First-principles data

| Formula | System | Functional | Remark | Result |
|---|---|---|---|---|
| amorphous InGaZnO4 (cooled at 270 K/ps) | Zn atom (bonded to 5 O; 3.49 Å from the defect) at interstitial H (charge -1; as a hydroxyl; nearest metals Ga at 2.4 Å, In at 2.5 Å, Zn at 2.5 Å, In at 2.8 Å and In at 2.8 Å) | r²SCAN | such values missed their lab check; a learned potential made the glass; metals trap two of the electrons, and in HSE06 such forms are almost never as stable as charge +1; includes a lasting rearrangement of the glass; the sign means little, as η is near 1 | QCC C_Q for Zn-67 12.5 MHz; EFG asymmetry parameter η 0.93 |
| a-In-Zn-O (cation ratio In:Zn = 1:3) | Zn atom (bonded to 4 O at 1.86 to 2.08 Å), defect-free, quenched sample 4 | HSE06 on r²SCAN geometries | such values missed their lab check; a learned potential made the glass | QCC C_Q for Zn-67 -29.4 MHz |